First-principles data

Formula, Symmetry, Method, Energy of mixing from AgTlS2 and NaTlS2 in the R-3m structure [meV/atom]
NaAg2Tl3S6, C2/m, r2SCAN-L, 2.416